Task: estimate the HSE12s result for Nb11Cr in Cmmm.
Answer: calculated band gap 0.00 eV

Task: estimate the r²SCAN result for Cu<sub>5</sub>Sn in Cmmm.
Answer: N(E) within ~0.2 eV of E<sub>F</sub> 0.272 states/eV per atom

Q: What does rVV10 give for C<sub>17</sub>Fe<sub>5</sub>PtO<sub>16</sub> in P-1?
A: The enthalpy of formation is -0.75 eV per atom.

Task: estimate the vdW-DF3-opt2 result for Ca<sub>2</sub>TaPt<sub>4</sub>Si<sub>3</sub> in P-4m2.
Answer: V/N 18.0 Å³ per atom